## alpha-Al2O3 (R-3c), C on Al's site next to Ca on Al's site, charge -3, spin 1/2, about C1 symmetry
DD-PBE0 on HSE06 geometries results
sum of Al atomic spin populations: 0.04 electrons
sum of C atomic spin populations: 0.74 electrons
sum of Ca atomic spin populations: 0.00 electrons
sum of O atomic spin populations: 0.22 electrons